{"formula": "LaCeIr2Ga6", "sg": "Amm2", "xc": "WC", "remark": "doubtful: it includes the strain energy of another functional's geometry", "heat of formation [eV/atom]": -0.6}
{"formula": "HfSn₄S₉Se", "sg": "Cm, No. 8", "case": "nanosheet, 1-layer", "xc": "SG4", "remark": "doubtful: it includes the strain energy of another functional's geometry", "heat of formation [eV/atom]": -0.6}
{"formula": "La₂Au₄Zn₂AlGa", "sg": "C222, No. 21", "xc": "PBEsol", "heat of formation [eV/atom]": -0.6}
{"formula": "Zr₈NO₂", "sg": "P-3m1, No. 164", "xc": "r2SCAN", "heat of formation [eV/atom]": -1.4}